Calculations on rhombohedral Pb₃SnO₆(11-20) in R-3, rhombohedral (thickness t = 11.9 Å) with HSE06 yield a surface energy γ of 0.6 J/m2.
With MS0, we obtain for orthorhombic MgSi₂O₅(0 0 1) in Cmcm, orthorhombic (thickness t = 4.8 Å) (remark: doubtful: it includes the strain energy of another functional's geometry) a surface energy γ of 1.0 J/m2.
With r²SCAN+rVV10, we obtain for the (11-20) surface of LaAgSeTe in R-3m (11.8 Å film) a surface energy γ of 0.6 J/m2.
Calculations on monoclinic In₃Se₄(0 1 0) in C2/m, monoclinic (thickness t = 9.9 Å) with MACE-MPA-0 (machine-learned potential) yield a surface energy γ of 0.2 J/m2.
With r2SCAN, we obtain for orthorhombic Pd₅Zn₂Si(1 0 0) in Pbam, orthorhombic (thickness t = 8.1 Å) a surface energy γ of 1.5 J/m2.
With AM05, we obtain for tetragonal HfCuSiAs(1 0 0) in P4/nmm, tetragonal (thickness t = 7.2 Å) (remark: doubtful: it includes the strain energy of another functional's geometry) a surface energy γ of 1.9 J/m2.
Calculations on monoclinic Zr₂Ta₃Si₄(0 1 0) in P2₁/c, monoclinic (thickness t = 10.2 Å) with PBEsol yield a surface energy γ of 2.8 J/m2.
Calculations on orthorhombic Fe₃Ni₂(0 0 1) in Pmna, orthorhombic (thickness t = 11.3 Å) with LDA (remark: doubtful: it includes the strain energy of another functional's geometry) yield a surface energy γ of 3.0 J/m2.
With PBEsol, we obtain for monoclinic MoRu₂(1 1 0) in C2/m, monoclinic (thickness t = 10.5 Å) a surface energy γ of 3.4 J/m2.
Calculations on orthorhombic Ga₂STe₂(1 0 0) in Imm2, orthorhombic (thickness t = 12.3 Å) with r²SCAN+SOC (remark: doubtful: it includes the strain energy of another functional's geometry) yield a surface energy γ of 0.3 J/m2.
Calculations on monoclinic CuIn₂Sb₂(0 0 1) in P2₁/c, monoclinic (thickness t = 5.6 Å) with HSE06 (remark: doubtful: it includes the strain energy of another functional's geometry) yield a surface energy γ of 0.3 J/m2.
Calculations on orthorhombic YRhGe(1 1 0) in Pnma, orthorhombic (thickness t = 5.4 Å) with MACE-MPA-0 (machine-learned potential) yield a surface energy γ of 1.4 J/m2.
Calculations on orthorhombic Hf₂ZrCoCu₂Al₃(1 1 0) in Amm2, orthorhombic (thickness t = 7.5 Å) with SOGGA (remark: doubtful: it includes the strain energy of another functional's geometry) yield a surface energy γ of 2.6 J/m2.
Calculations on the (0001) surface of Cu3In2 in P-3m1 (10.8 Å film) with r2SCAN yield a surface energy γ of 1.0 J/m2.
With HSE06, we obtain for the (100) surface of Ba2Sr8Mg in C2/m (8.3 Å film) (remark: doubtful: it includes the strain energy of another functional's geometry) a surface energy γ of 0.3 J/m2.
Calculations on tetragonal SmNi₂B₂C(1 0 0) in I4/mmm, tetragonal (thickness t = 7.2 Å) with SevenNet-0 (machine-learned potential) yield a surface energy γ of 1.5 J/m2.
With HSE06, we obtain for the (010) surface of BaPd2Al5 in Immm (14.6 Å film) (remark: doubtful: it includes the strain energy of another functional's geometry) a surface energy γ of 1.1 J/m2.
Calculations on trigonal VMoP₂(10-10) in P-3m1, trigonal (thickness t = 5.4 Å) with PBEsol yield a surface energy γ of 1.9 J/m2.
Calculations on the (110) surface of CaYPt2 in P4/mmm (12.2 Å film) with MS-PBEl (remark: doubtful: it includes the strain energy of another functional's geometry) yield a surface energy γ of 1.0 J/m2.
With LDA, we obtain for rock-salt SnTe(11-20) in Fm-3m, cubic (thickness t = 4.4 Å) (remark: doubtful: it includes the strain energy of another functional's geometry) a surface energy γ of 0.3 J/m2.
Calculations on orthorhombic BaEr₂NiO₅(1 0 0) in Immm, orthorhombic (thickness t = 5.5 Å) with SevenNet-0 (machine-learned potential) yield a surface energy γ of 1.2 J/m2.
With CHGNet 0.3.0 (machine-learned potential), we obtain for monoclinic SrCeI₄(1 0 0) in C2/c, monoclinic (thickness t = 8.3 Å) a surface energy γ of 0.1 J/m2.
With r2SCAN, we obtain for the (11-20) surface of Ir2InO6 in P-31m (10.2 Å film) (remark: doubtful: the cells may differ in a second way, such as a distortion that only some of them made, so their differences needn't come from the stated change) a surface energy γ of 1.6 J/m2.
Calculations on the (11-20) surface of HfZr2NbN4 in R3m (7.9 Å film) with HSE06 (remark: doubtful: it includes the strain energy of another functional's geometry) yield a surface energy γ of 2.7 J/m2.